First-principles data

- ZrWMo2S8 in P3m1, Bi substituting for Mo (site 2 of 2), 1 in 8: DFT (LDA) density of states within about 0.4 eV of the Fermi level 0.224 states/eV per atom
- Br4 Fe1 Mn1 in R3̄m, #166, V_Fe⁰ center, 24-atom supercell: DFT (LDA) density of states within about 0.4 eV of the Fermi level 0.598 states/eV per atom, spin polarisation near the Fermi level -12.09 %, net spin moment of the cell 33.81 μB, largest spin moment on one atom 4.742 μB